{"compound": "bare Ru(0001)", "system": "C atom (in CH3; bonded to 3 H, and to 3 Ru of the surface; one of 2 alike) of reacted GaMe3 (split into CH3Ga (on Ru) and 2 × CH3 (on Ru)), coverage 0.99 per nm²", "method": "PBEsol ΔSCF on r2SCAN+rVV10 geometries", "remark": "its lab check passed, but had no case like this; other products may be lower", "Fermi-referenced C 1s XPS binding energy calibrated to a single measured peak [eV]": 284.27}
{"compound": "amorphous InGaZnO4 (cooled at 270 K/ps)", "system": "O atom (bonded to 3 In and 1 Ga; 3.26 Å from the defect) at interstitial H (charge -1; as a hydroxyl; nearest metals Ga at 2.5 Å, Zn at 2.6 Å, Zn at 2.7 Å, In at 2.7 Å and Zn at 2.8 Å)", "method": "HSE06 on r2SCAN geometries", "remark": "such values missed their lab check; a learned potential made the glass; it may ionize in a larger cell; metals trap two of the electrons, and in HSE06 such forms are almost never as stable as charge +1; includes a lasting rearrangement of the glass", "¹⁷O C_Q [MHz]": 3.24}
{"compound": "surface reaction MoO2Br2(ads) + BH2(ads) → MoO2Br(ads) + BH2Br(ads) on Mo(110)", "method": "optB88-vdW//rev-vdW-DF2", "remark": "the same calculation in rev-vdW-DF2 missed its lab check", "E_act vs. separately adsorbed reactants [eV]": 1.04}
{"compound": "acetone adsorbed on hydroxylated anatase TiO2(001), with 4.7 terminal OH per nm²", "system": "undissociated, 0.78 molecules/nm²", "method": "r2SCAN+rVV10", "remark": "the real surface's reconstruction is left out; at best metastable, as a reacted form is lower in r2SCAN+rVV10", "distortion energy of the surface on adsorption [eV]": 0.12, "adsorbate distortion energy [eV]": 0.02, "ΔE_int of the deformed adsorbate and slab [eV]": -0.93, "change in nonlocal dispersion energy on adsorption [eV]": -0.20}